Computed values

LaNi4Ga6 (P-6m2) by r²SCAN → volume per atom 15.0 A^3/atom
TeSe2 (R-3m), two-dimensional crystal, N = 3 layers by rVV10 → cleaving energy 0.43 J/m²
Ba6PdAg5 (C2/m), neutral Ag vacancy defect (next to 4 Ag, 8 Ba and 2 Pd), 36-atom supercell, elemental reference states by WC (remark: doubtful: it includes the strain energy of another functional's geometry) → ΔEf 0.76 eV
Cs2SrMnBr6 (P-3m1), (10-10) surface, 13.3 Å film by r²SCAN → net spin moment 0.50 μB per atom
Ti6Ru4CuRh (I4/mmm) by SOGGA → N(E) within ~0.4 eV of EF 0.580 states/eV per atom, alloy formation enthalpy from the P4/mmm parent compounds Ti3Ru2Cu and Ti3Ru2Rh -3.386 meV/atom
Ta3Ru4Al(110) surface (P4/mmm), 6.5 Å thick by r²SCAN → surface energy γ 2.50 J/m²
Mg2CdZn3O6 (Pm), neutral Mg vacancy defect (site 1 of 2), 24-atom supercell, elemental reference states by PET-OMat-S (machine-learned potential) → ΔEf 7.90 eV
LaPdAuSn2 (P-1), neutral La vacancy, 30-atom cell, from the pure elements by MACE-MPA-0 (machine-learned potential) (remark: doubtful) → ΔEf 3.64 eV
VS (Pnma), (110) surface, 8.3 Å film by HSE06 → N(E) within ~0.2 eV of EF 0.432 states/eV per atom
Sr2GeO4 (P21/c) by r²SCAN → lattice parameter a 5.853 Å, b 7.234 Å, c-axis length 11.11 Å, cell angle beta (conventional cell) 116.9 °
TiAlN(100) surface (I-4m2), 4.2 Å thick by r²SCAN → surface energy γ 1.19 J/m²
AgCoF4 (Cmmm), (010) surface, 7.2 Å film by r2SCAN+rVV10 (remark: not the ground state) → VBM depth below vacuum 7.60 eV